{"formula": "InGaZnO4 (amorphous, low density, 5.24 g/cm³)", "case": "O atom (of a hydroxyl; neighbours Zn at 2.03 Å (which has 4 O), Zn at 2.11 Å (4 O), Zn at 2.12 Å (4 O); H at 0.971 Å; 0.97 Å from the defect) at interstitial H (charge +1; as a hydroxyl; nearest metals Zn at 2.5 Å, Zn at 2.6 Å, Zn at 2.6 Å, In at 2.7 Å and In at 3.2 Å), 1 eV broadening, energy scale calibrated to ZnO's measured peak", "xc": "r²SCAN with half a core hole", "remark": "such values missed their lab check; a learned potential made the glass; includes a lasting rearrangement of the glass", "O K-edge XANES onset energy at σ = 0.25 Mb [eV]": 533.88, "centre of gravity of the oxygen K-edge X-ray absorption spectrum over 528–548 eV [eV]": 539.85, "O K-edge XANES peak energy (peak 1 of 2) [eV]": 539.2, "energy of the 2nd of 2 maxima in the oxygen K-edge X-ray absorption spectrum [eV]": 541.2}